Computed values

Within ωB97X-D3(BJ), gaseous MoO2BrF is found to have a μ_tot of 1.12 D.

a neutral K atom interacting with a neutral Ga atom in vacuum (lowest-energy state found, μ > 0 for Ga(δ+) polarity) was studied in scalar-relativistic r²SCAN, where its μ at 0.5 Å separation equals -2.86 D, its μ at 0.6 Å separation equals -3.39 D, its μ at 0.7 Å separation equals -4.14 D, its μ at 0.8 Å separation equals -4.67 D, its μ at 0.9 Å separation equals -5.21 D and its μ at 1 Å separation equals -5.71 D.

Within ωB97M-V without VV10//ωB97X-D3(BJ), gaseous SeH(SH) (name: hydrido(sulfanyl)selenium) is found to have a μ_tot of 0.97 D.

Within PBE0-D3(BJ), gaseous WF(OH)5 is found to have a dipole moment of the molecule, μ of 1.51 D, a highest occupied molecular orbital (HOMO) energy of -9.09 eV, a theoretical E_gap (HOMO-LUMO) of 6.47 eV, a ZPE of 189.5 kJ mol⁻¹, a standard absolute molar entropy, 298 K of 408 J/(mol K) and an ω of the strongest IR band (harmonic) of 653 1/cm.

gaseous Hf(OMe)4(NHMe2) was studied in PBE0-D3(BJ), where its dipole moment of the molecule, μ equals 1.49 D, its highest occupied molecular orbital (HOMO) energy equals -7.12 eV, its theoretical E_gap (HOMO-LUMO) equals 6.84 eV, its ZPE equals 683.8 kJ mol⁻¹, its standard absolute molar entropy, 298 K equals 645 J/(mol K) and its ω of the strongest IR band (harmonic) equals 1193 1/cm.

Within PBE0-D3(BJ), gaseous GaMe2(NMe2) is found to have a dipole moment of the molecule, μ of 0.16 D, a highest occupied molecular orbital (HOMO) energy of -5.98 eV, a theoretical E_gap (HOMO-LUMO) of 5.65 eV, a ZPE of 402.9 kJ mol⁻¹, a standard absolute molar entropy, 298 K of 411 J/(mol K) and an ω of the strongest IR band (harmonic) of 2968 1/cm.

Within ωB97M-V without VV10//ωB97X-D3(BJ), gaseous Ti(SiMe3)Cl3 (name: trichloro(trimethylsilyl)titanium) is found to have a μ_tot of 1.98 D.

Within scalar-relativistic r²SCAN, a neutral Cu atom interacting with a neutral Ge atom in vacuum (lowest-energy state found, μ > 0 for Ge(δ+) polarity) is found to have a μ at 1.2 Å separation of 0.11 D, a μ at 1.3 Å separation of -0.23 D, a μ at 1.4 Å separation of -0.56 D, a μ at 1.5 Å separation of -0.46 D, a μ at 1.6 Å separation of -0.69 D and a μ at 1.8 Å separation of -0.97 D.

Within scalar-relativistic r²SCAN, a neutral Ar atom interacting with a neutral Ni atom in vacuum (lowest-energy state found, μ > 0 for Ni(δ+) polarity) is found to have a μ at 0.2 Å separation of 1.04 D, a μ at 0.25 Å separation of -4.64 D, a μ at 0.3 Å separation of -4.09 D, a μ at 0.35 Å separation of -4.06 D, a μ at 0.4 Å separation of -4.08 D and a μ at 0.45 Å separation of -3.98 D.

Within scalar-relativistic r²SCAN, a neutral H atom interacting with a neutral I atom in vacuum (lowest-energy state found, μ > 0 for I(δ+) polarity) is found to have a μ at 1.2 Å separation of -0.54 D and a μ at 1.3 Å separation of -0.50 D.

a neutral Na atom interacting with a neutral Tc atom in vacuum (lowest-energy state found, μ > 0 for Tc(δ+) polarity) was studied in scalar-relativistic r²SCAN, where its μ at 0.2 Å separation equals -0.66 D, its μ at 0.25 Å separation equals 3.40 D, its μ at 0.3 Å separation equals 3.68 D, its μ at 0.35 Å separation equals 4.73 D, its μ at 0.4 Å separation equals 5.83 D and its μ at 0.45 Å separation equals 0.09 D.

Within scalar-relativistic r²SCAN, a neutral V atom interacting with a neutral Co atom in vacuum (lowest-energy state found, μ > 0 for Co(δ+) polarity) is found to have a μ at 1.1 Å separation of -1.07 D, a μ at 1.2 Å separation of -1.43 D, a μ at 1.3 Å separation of -1.59 D, a μ at 1.4 Å separation of -1.67 D, a μ at 1.5 Å separation of -1.68 D and a μ at 1.6 Å separation of -1.69 D.

gaseous Ta(NEt2)5 was studied in PBE0-D3(BJ), where its dipole moment of the molecule, μ equals 0.42 D, its highest occupied molecular orbital (HOMO) energy equals -5.27 eV, its theoretical E_gap (HOMO-LUMO) equals 5.03 eV, its ZPE equals 1830.6 kJ mol⁻¹, its standard absolute molar entropy, 298 K equals 889 J/(mol K) and its ω of the strongest IR band (harmonic) equals 1043 1/cm.

gaseous Co(SiH3)2(CO)3 was studied in ωB97X-D3(BJ), where its μ_tot equals 1.97 D.

Within PBE0-D3(BJ), gaseous V(SMe)4 is found to have a dipole moment of the molecule, μ of 0.01 D, a highest occupied molecular orbital (HOMO) energy of -6.55 eV, a theoretical E_gap (HOMO-LUMO) of 3.86 eV, a ZPE of 410.8 kJ mol⁻¹, a standard absolute molar entropy, 298 K of 546 J/(mol K) and an ω of the strongest IR band (harmonic) of 464 1/cm.

Within ωB97M-V without VV10//ωB97X-D3(BJ), gaseous HfCl2I (name: dichloroiodohafnium) is found to have a μ_tot of 0.31 D.

gaseous IrH2Cp(CO) was studied in ωB97X-D3(BJ), where its μ_tot equals 3.24 D.

Within ωB97M-V without VV10//ωB97X-D3(BJ), gaseous In(dmp) (name: (3-dimethylaminopropyl)indium) is found to have a μ_tot of 3.21 D.

Within ωB97X-D3(BJ), gaseous Ir(SiH3)(chd) (chd: 1,3-cyclohexadiene) is found to have a μ_tot of 4.38 D.

a neutral Al atom interacting with a neutral Sc atom in vacuum (lowest-energy state found, μ > 0 for Sc(δ+) polarity) was studied in scalar-relativistic r²SCAN, where its μ at 0.15 Å separation equals -1.76 D, its μ at 0.2 Å separation equals -1.68 D, its μ at 0.25 Å separation equals -1.57 D, its μ at 0.3 Å separation equals 5.01 D, its μ at 0.35 Å separation equals 1.67 D and its μ at 0.4 Å separation equals 1.96 D.

Within ωB97X-D3(BJ), gaseous NiCl is found to have a μ_tot of 5.60 D.

Within ωB97M-V without VV10//ωB97X-D3(BJ), gaseous SiCl3I (name: trichloroiodosilane) is found to have a μ_tot of 0.43 D.

a neutral Si atom interacting with a neutral Xe atom in vacuum (lowest-energy state found, μ > 0 for Xe(δ+) polarity) was studied in scalar-relativistic r²SCAN, where its μ at 2 Å separation equals 3.98 D, its μ at 2.2 Å separation equals 3.67 D, its μ at 2.4 Å separation equals 3.24 D, its μ at 2.6 Å separation equals 2.78 D and its μ at 2.8 Å separation equals 2.32 D.

Within ωB97M-V without VV10//ωB97X-D3(BJ), gaseous SeBr3 (name: selenium tribromide) is found to have a μ_tot of 1.00 D.

gaseous ZrF4(OH2) was studied in PBE0-D3(BJ), where its dipole moment of the molecule, μ equals 4.56 D, its highest occupied molecular orbital (HOMO) energy equals -11.03 eV, its theoretical E_gap (HOMO-LUMO) equals 9.98 eV, its ZPE equals 86.8 kJ mol⁻¹, its standard absolute molar entropy, 298 K equals 394 J/(mol K) and its ω of the strongest IR band (harmonic) equals 665 1/cm.

Within PBE0-D3(BJ), gaseous Ti(OMe)3(OtBu) is found to have a dipole moment of the molecule, μ of 0.31 D, a highest occupied molecular orbital (HOMO) energy of -7.59 eV, a theoretical E_gap (HOMO-LUMO) of 7.09 eV, a ZPE of 657.5 kJ mol⁻¹, a standard absolute molar entropy, 298 K of 599 J/(mol K) and an ω of the strongest IR band (harmonic) of 1191 1/cm.

Within PBE0-D3(BJ), gaseous WF6 is found to have a dipole moment of the molecule, μ of 0.00 D, a highest occupied molecular orbital (HOMO) energy of -12.77 eV, a theoretical E_gap (HOMO-LUMO) of 8.29 eV, a ZPE of 38.1 kJ mol⁻¹, a standard absolute molar entropy, 298 K of 353 J/(mol K) and an ω of the strongest IR band (harmonic) of 716 1/cm.

Within ωB97M-V without VV10//ωB97X-D3(BJ), gaseous GeH2Et (name: ethyldihydridogermanium) is found to have a μ_tot of 0.98 D.

gaseous C9H27ClGe4 (SMILES [CH3][Ge]([CH3])([CH3])[Ge]([Cl])([Ge]([CH3])([CH3])[CH3])[Ge]([CH3])([CH3])[CH3]) (from the crystal with space group Pa-3, 8 formula units per primitive cell, hypothetical packing copied from the Si analogue) was studied in rev-vdW-DF2, where its total dipole moment μ_tot equals 2.79 D, its average Ge-Cl bond distance equals 2.245 Å, its average Ge-C bond distance equals 1.970 Å and its mean Ge-Ge bond length equals 2.444 Å.

a neutral Ag atom interacting with a neutral Au atom in vacuum (lowest-energy state found, μ > 0 for Au(δ+) polarity) was studied in scalar-relativistic r²SCAN, where its μ at 0.4 Å separation equals 0.72 D, its μ at 0.45 Å separation equals -0.83 D, its μ at 0.5 Å separation equals -1.38 D, its μ at 0.6 Å separation equals 1.49 D, its μ at 0.7 Å separation equals 0.76 D and its μ at 0.8 Å separation equals 0.91 D.

a neutral Br atom interacting with a neutral Tc atom in vacuum (lowest-energy state found, μ > 0 for Tc(δ+) polarity) was studied in scalar-relativistic r²SCAN, where its μ at 0.7 Å separation equals -2.42 D, its μ at 0.8 Å separation equals -2.41 D, its μ at 0.9 Å separation equals -1.58 D, its μ at 1 Å separation equals -0.39 D, its μ at 1.1 Å separation equals -1.55 D and its μ at 1.2 Å separation equals -1.36 D.

Within PBE0-D3(BJ), gaseous MoCpMe(CO)3 is found to have a dipole moment of the molecule, μ of 3.94 D, a highest occupied molecular orbital (HOMO) energy of -6.41 eV, a theoretical E_gap (HOMO-LUMO) of 5.11 eV, a ZPE of 386.9 kJ mol⁻¹, a standard absolute molar entropy, 298 K of 474 J/(mol K) and an ω of the strongest IR band (harmonic) of 2047 1/cm.